{"compound": "Si-I", "system": "chromium at a substitutional site, charge -1, spin 3/2, about C3v symmetry, nucleus: Si with 3 Si at 2.32 to 2.36 Å and 1 Cr at 2.43 Å, 2.43 Å from the atom with the most spin, mean of 3 alike", "method": "HSE", "spin density integrated over the atom's Voronoi cell [electrons]": -0.137, "net s-electron spin within the atom's projector augmented-wave sphere [electrons]": -0.024, "p-orbital spin population in the atom's PAW sphere [electrons]": -0.076, "d-orbital spin population in the atom's PAW sphere [electrons]": 0.010}
{"compound": "4H-SiC", "space_group": "P6_3mc, No. 186", "system": "vacancy on the silicon sublattice, 4H polytype, charge -3, spin 1/2, on the quasi-cubic site of Si, about Cs symmetry, nucleus: C with 3 Si at 1.78 to 1.79 Å, 3.39 Å from the atom with the most spin", "method": "DD-PBE0 on HSE06 geometries", "spin density integrated over the atom's Voronoi cell [electrons]": 0.014}
{"compound": "diamond-cubic Ge", "space_group": "Fd-3m", "system": "vacancy of Ge next to interstitial O, at the measured lattice, charge -1, spin 1/2, about Cs symmetry, nucleus: Ge with 4 Ge at 2.45 to 2.48 Å, 6.5 Å from the atom with the most spin", "method": "DD-PBE0 on HSE06 geometries", "remark": "probably depends on the cell's size; sensitive to the k-mesh", "spin density integrated over the atom's Voronoi cell [electrons]": 0.014}
{"compound": "hafnon (HfSiO4)", "system": "vacancy–hydrogen defect pair (V_O–H_i), charge 0, spin 1/2, about Cs symmetry, nucleus: Si with 1 H at 1.47 Å and 3 O at 1.62 Å, 3.18 Å from the atom with the most spin", "method": "PBEsol on HSE06 geometries", "remark": "this charge is never the stable one", "spin density integrated over the atom's Voronoi cell [electrons]": 0.060}
{"compound": "α-quartz SiO2", "space_group": "P3_221, No. 154", "system": "zirconium–hydrogen defect pair (Zr_Si–H_i), charge 0, spin 1/2, about C1 symmetry, nucleus: Si with 4 O at 1.61 to 1.62 Å, 4.93 Å from the atom with the most spin", "method": "r2SCAN on HSE06 geometries", "remark": "this charge is never the stable one", "spin density integrated over the atom's Voronoi cell [electrons]": 0.005}
{"compound": "monoclinic ZrO2", "space_group": "P2_1/c, No. 14", "system": "vacancy on the oxygen sublattice, charge -1, spin 1/2, on the O site with 4 Zr at a mean 2.21 Å, about C1 symmetry, nucleus: Zr with 6 O at 2.11 to 2.22 Å, 3.31 Å from the atom with the most spin", "method": "DD-PBE0 on HSE06 geometries", "spin density integrated over the atom's Voronoi cell [electrons]": 0.188}
{"compound": "monoclinic HfO2", "system": "fluorine–hydrogen defect pair (F_O–H_i), charge +1, spin 1/2, on the O site with 3 Hf at a mean 2.08 Å, about C1 symmetry, nucleus: Hf with 7 O at 2.05 to 2.27 Å, 5.66 Å from the atom with the most spin", "method": "DD-PBE0 on HSE06 geometries", "remark": "this charge is never the stable one", "spin density integrated over the atom's Voronoi cell [electrons]": 0.009}
{"compound": "β-Si3N4", "system": "titanium–vacancy defect pair (Ti_Si–V_N), charge -2, spin 1/2, on the N site with 3 Si at a mean 1.74 Å, about Cs symmetry, nucleus: Ti with 3 N at 2.00 to 2.02 Å, part of the defect and with the most spin", "method": "r2SCAN on HSE06 geometries", "spin density integrated over the atom's Voronoi cell [electrons]": 0.781}